According to r2SCAN+rVV10, substitutional P on a Si site at the C54 TiSi₂(001)/bilayer graphene coincidence interface (substituting for Si 1.7 Å from the interface plane, one solute atom per 0.59 nm², matched at 1:4 surface cells, rotated by 0.1°, graphene strained by -2.8% and -3.4%, with a the shortest axis and c the longest) (remark: not checked against measurements; an idealized interface, with no sites tried inside the graphene) has a ΔE_seg from a substitutional site in bulk TiSi₂ (negative = attractive) of -0.30 eV.